Calculated properties

compound  space group  system  theory  remark  result
zinc-blende GaP  F-43m  vacancy of Ga, charge 0, spin 3/2, about Td symmetry, nucleus: Ga with 4 P at 2.36 to 2.38 Å, 2.36 Å from the atom with the most spin, mean of 12 alike  DD-PBE0 on HSE06 geometries  the isotropic part lacks core polarization  ⁶⁹Ga isotropic hyperfine coupling -8.38 MHz; Ga-69 dipolar hyperfine constant A_dip (A∥ = A_iso + 2A_dip) 1.67 MHz
shorted thin-film capacitor of wurtzite-structured Al₀.₆₇Sc₀.₃₃N(0001) with Ti-terminated TiC(111) as top and bottom electrodes  -  idealized single-domain stack with sharp interfaces, film of 8 cation planes with minority cations ordered in zigzag chains, its in-plane lattice imposed on TiC (NaCl prototype)  r2SCAN+rVV10  not checked against measurements; the electrode is strained by up to 7.1%; a band edge is near the Fermi level in r2SCAN+rVV10, so carriers may spill into the film  out-of-plane electric field E_film (negative if opposed to the polarization P) -2.7 MV/cm
the gas-phase dissociative ionization e⁻ + TaCl2I → TaCl2⁺ + I + 2 e⁻  -  -  r2SCAN-D4//ωB97X-D3(BJ)  not checked against measurements; includes a large, rough spin-orbit shift; a ground state's spin is unsure  thermodynamic energy threshold E_thr at 0 K 11.07 eV
wurtzite-structure Al₀.₆₇Sc₀.₃₃N with 16.7% of its cation sites occupied by Ga  -  σ = 0, Al₂₄Sc₁₆Ga₈N₄₈ SQS (one configuration), homogeneous P reversal, wurtzite → h-BN-like → inverted wurtzite  HSE06 on r2SCAN+rVV10 geometries  not checked against measurements  activation barrier for ferroelectric switching 121.5 meV per formula unit
a-HfO₂ surface, F surface density 6.7 nm⁻²  -  reaction Hf* + 4 F* + 2 Si(CH3)3(OCH3)(g) → Hf vacancy + HfF2(OCH3)2(g) + 2 SiF(CH3)3(g) at a top Hf atom (originally bonded to 5 F and 1 O), cell area 1.19 nm²  rev-vdW-DF2//r2SCAN+rVV10  r2SCAN+rVV10 missed its lab check on which materials etch; one patch of a glass that a learned potential made; the surface is metastable, as it has a lower form  energy of the overall reaction per atom removed 3.15 eV
amorphous indium gallium zinc oxide with an atomic ratio of In:Ga:Zn = 3:1:1  -  O atom (bonded to 3 In and 1 Zn; 3.33 Å from the defect) at an O vacancy (charge 0; the missing O was bonded to 2 In and 2 Zn; nearest metals In at 1.8 Å, Zn at 2.0 Å, Zn at 2.1 Å, In at 2.4 Å and Zn at 3.2 Å)  r²SCAN  not checked against measurements; a learned potential made the glass; with the core hole its sign may differ  initial-state O 1s core-level binding energy shift relative to the O average in the defect-free film -0.01 eV; initial-state ΔBE(O 1s) vs. the same atom without the defect 0.09 eV
gallium interstitial in hydrogenated silicon nitride glass (SiN:H), 20 at.% hydrogen  -  charge state q = 0, lowest-energy site per supercell, averaged over supercells  r2SCAN+rVV10 on r2SCAN geometries  not checked against measurements; the glass is a bond-switching model; the guest binds to a flaw of the glass in some cells  formation energy with μ_Ga = E(bulk Ga) 1.38 eV; solution energy relative to a free gallium atom -1.65 eV
nickel monoaluminide  Pm3̄m  freestanding 1.29-nm-thick (100)-oriented thin film, 9-atomic-layer slab, Al termination on both surfaces, ordered O overlayer adsorbed on the upper one at a coverage of 6.1 atoms/nm², 300 K, current ∥ [011]  r²SCAN  not checked against measurements  G_ball/W 13.5 G₀/nm; G_ballistic/A 0.813 ×10¹⁵ S/m²; Sharvin conductance per unit area relative to the bulk value 0.791; fraction of bulk conductivity at the same constant scattering time 0.634; ballistic conductance relative to the clean film along the same crystal direction 0.860
vacancy-compensated N-doped tetragonal Hf₀.₅Zr₀.₅O₂ (P42/nmc), with N on 9.38% of anion sites and vacancies on 4.69% of O sites  -  fully relaxed Hf₁₆Zr₁₆O₅₅N₆ supercell, one special quasi-random structure  r2SCAN+rVV10  -  mean Z* of Hf 5.24 e; mean Z* of Zr 5.34 e; mean Z* of N -3.35 e; mean Z* of O -2.71 e
amorphous InGaZnO4 (cooled at 3 K/ps)  -  O atom (bonded to 2 In and 1 Zn; 3.86 Å from the defect) at an O vacancy holding one H (charge -1; as H on metal; the missing O was bonded to 2 Ga and 1 Zn; nearest metals Ga at 1.6 Å, Zn at 1.7 Å, Ga at 2.1 Å, Ga at 3.1 Å and Zn at 3.5 Å)  r²SCAN  such values missed their lab check; a learned potential made the glass; it may ionize in a larger cell; metals trap two of the electrons, and in HSE06 such forms are almost never as stable as charge +1  ¹⁷O C_Q 5.52 MHz; asymmetry parameter η of the electric field gradient tensor 0.24
atomic O adsorbed on Ir(111) precovered with 13.6 F per nm²  -  1.03 nm² cell  rev-vdW-DF2  -  nearest-neighbour O_ads–Ir_surf distance 1.94 Å
the gas-phase dissociation TaCl3I → TaCl2I + Cl  -  -  B2GP-PLYP-D3(BJ)//ωB97X-D3(BJ)  not checked against measurements; a ground state's spin is unsure  bond dissociation energy at 0 K 4.53 eV
the gas-phase dissociative electron attachment e⁻ + Mo(NtBu)F2 → MoF2⁻ + NtBu  -  -  B2GP-PLYP-D3(BJ)//ωB97X-D3(BJ)  not checked against measurements; a ground state's spin is unsure  thermodynamic energy threshold E_thr at 0 K 3.81 eV
amorphous In-Ga-Zn oxide (In:Ga:Zn = 3:1:2)  -  O atom (bonded to 1 In, 1 Ga and 2 Zn at 1.97 to 2.17 Å), defect-free, quenched sample 2  LAK on r2SCAN geometries  such values missed their lab check; a learned potential made the glass  ¹⁷O C_Q -2.72 MHz
the aqueous equilibrium [Hg(H2O)6]²⁺ ⇌ [Hg(OH)(H2O)2]⁺ + 3 H2O + H⁺  -  -  LC-ωPBE-D3(BJ)/SMD//B3LYP-D4 with no outer waters and a literature proton hydration energy  the same calculation in ωB97M-V/SMD missed its lab check; the method's mean absolute error on like measurements is 4.1 log units  acidity constant pK_a at 25 °C -0.9
gas-phase reaction [Sr(OH)2]2 → 2 Sr(OH)2  -  -  a collision-limit estimate on ωB97M-V//PBE0-D3(BJ)  not checked against measurements  upper-bound log10 k(p→∞) at 200 °C, with k in s⁻¹ -10.1; upper-bound log10 k(p→∞) at 300 °C, with k in s⁻¹ -5.3; upper-bound log10 k(p→∞) at 400 °C, with k in s⁻¹ -2.0
amorphous indium gallium zinc oxide with an atomic ratio of In:Ga:Zn = 4:2:3  -  O atom (neighbours Zn at 1.90 Å (which has 4 O), Zn at 1.92 Å (4 O), Zn at 2.00 Å (4 O), Zn at 2.01 Å (5 O)), pristine, quenched model 1, 1 eV broadening, energies calibrated against the measured ZnO peak  r2SCAN with half a core hole  such values missed their lab check; a learned potential made the glass  O K-edge onset energy (σ = 0.25 Mb) 532.50 eV; intensity-weighted mean energy of the O K-edge absorption (528–548 eV) 539.15 eV; energy position of peak 1 of 3 in the O K-edge X-ray absorption near-edge structure 535.8 eV; O K-edge XAS peak position (peak 2 of 3) 537.5 eV; energy of the 3rd of 3 peaks in the O K-edge XAS spectrum 543.3 eV
wz-GaN:Zn,Ge with 16.7% Zn and 16.7% Ge as percentages of all cation sites  -  single-domain, fully relaxed Ga₃₂Zn₈Ge₈N₄₈ supercell, one special quasi-random structure  r2SCAN+rVV10  not checked against measurements  elastic stiffness constant C11 343 GPa; elastic stiffness constant C12 132 GPa; elastic stiffness constant C13 97 GPa; elastic stiffness constant C33 381 GPa; elastic stiffness constant C44 90 GPa
Al₇InN₈  Cm  Pb incorporated on the In sublattice (PbIn), ordered alloy  r2SCAN with HSE06 band edges  this method missed its lab check  highest thermodynamically stable charge state 1 e; lower end of the stable charge-state range -1 e
a regular Si-Si bond with added F near the interface of Si4O5N2 on Si(001)  -  1.0 Å into the Si from interface 1  HSE06  one site in one model; the defect moves or rebonds away from this site; this method missed its lab check  A_iso(29Si) of the atom with the highest spin population, q = 0 -109.8 MHz
dissociative ionization of gaseous SiCl₂Br into SiCl₂ + Br⁺ + 2 e⁻ by electron impact  -  -  ωB97M-V//ωB97X-D3(BJ)  not checked against measurements  thermodynamic energy threshold E_thr at 0 K 13.65 eV
F on O's site in amorphous In-Ga-Zn oxide (In:Ga:Zn = 2:1:3)  -  at an O site originally bonded to Ga at 1.86 Å, Zn at 1.99 Å, Zn at 2.07 Å, In at 2.24 Å  HSE06  a learned potential made the glass; not checked against measurements; one site in one model  transition level (+1/−1) below Ec -0.61 eV
adatom of O on free-standing puckered monolayer GeSe  -  -  HSE06  -  equilibrium charge state at midgap 0.00 e; q_max (stable charge states) 0.00 e; lowest accessible stable charge state q -2 e
bromine-covered silicon (001) 2×1 surface  -  neutral As atom on Si's site, surface supercell of 2.36 nm²  r2SCAN+rVV10  -  mean As–host bond length with As in the top atomic layer 2.45 Å; bond length averaged over all bonds from a second-atomic-layer As atom to the host lattice 2.44 Å; mean length of the As atom's bonds to the host (in the third atomic layer (between the dimer rows)) 2.45 Å; mean length of the As atom's bonds to the host (in the third atomic layer (under a dimer row)) 2.41 Å; mean length of the As atom's bonds to the host (in the fourth atomic layer (between the dimer rows)) 2.45 Å; mean length of the As atom's bonds to the host (in the fourth atomic layer (under a dimer row)) 2.41 Å